Pb3S2Se [Immm], (010) facet, 12.0 Å film
functional: r²SCAN+SOC
remark: doubtful: it includes the strain energy of another functional's geometry
surface energy: 0.15 J/m²

V2Mn3Ru3 [R3m], silver atom occupying a ruthenium lattice site (Ag_Ru) (site 2 of 3), 1 in 12
functional: DFT-PBEsol
remark: doubtful
density of states within about 0.4 eV of the Fermi level: 0.912 states/eV per atom
spin polarisation near the Fermi level: 43.10 %
net spin moment of the cell: 27.09 μB
largest spin moment on one atom: 3.072 μB

ZrMo2N3 [P63/mcm]
functional: DFT-r2SCAN
formation energy: -0.82 eV per atom

Ni3AuSb8 [R-3], (0001) facet, 7.3 Å film
functional: DFT-r2SCAN
mean distance to the nearest neighbour: 2.543 Å
distance between the film's outermost nuclei: 6.372 Å
shortest distance between two atoms: 2.491 Å

Fe4Pt3CuNi [Cm]
functional: DFT-r2SCAN
net magnetic moment: 1.54 μB per atom

Y2NiN2 [I4/mmm], (001) facet, 11.9 Å film
functional: EV93
work function: 1.89 eV

AgFeI4 [I-4]
functional: DFT-PBEsol
remark: not the ground state
elastic constant C33: 15.01 GPa
elastic constant C44: 6.71 GPa
largest spin moment on one atom: 3.477 μB
Poisson's ratio (Hill average): 0.262

Pt3Sb2 [Ibam]
functional: PET-OMAD-S (machine-learned potential)
formation energy: -0.34 eV per atom

SnGeIn4Se8 [R3m], neutral selenium vacancy (V_Se) (next to 3 In and 1 Sn), 28-atom cell
functional: AM05
density of states within about 0.4 eV of the Fermi level: 0.128 states/eV per atom

Au4InBiSb2 [I4/mmm], arsenic atom occupying a bismuth lattice site (As_Bi), 1 in 4
functional: DFT-PBEsol
density of states within about 0.4 eV of the Fermi level: 0.453 states/eV per atom

V4GaPb [P4/mmm]
functional: MS-PBEl
density of states within about 0.4 eV of the Fermi level: 0.742 states/eV per atom

Ga2AlAs3 [I-4m2]
functional: DFT-HSE06
computed band gap: 1.78 eV

IrCu3 [R-3m]
functional: DFT-r2SCAN
density of states within about 0.2 eV of the Fermi level: 0.550 states/eV per atom

K2NiF4-type potassium tetrafluorocobaltate(II), (001) facet, 19.6 Å film
functional: MS-B86bl
work function: 2.40 eV

VCr5 [Cmmm], (100) facet, 12.0 Å film
functional: DFT-r2SCAN
density of states within about 0.2 eV of the Fermi level: 0.724 states/eV per atom

MnFe2Pt2Ni5 [C2/m], cobalt atom occupying an iron lattice site (Co_Fe), 1 in 6
functional: DFT-PBEsol
lattice constant a: 8.013 Å
lattice constant b: 3.636 Å
lattice constant c: 8.111 Å
mean distance from the doped site to its 12 nearest neighbours: 2.529 Å
change in volume per atom: -0.512 %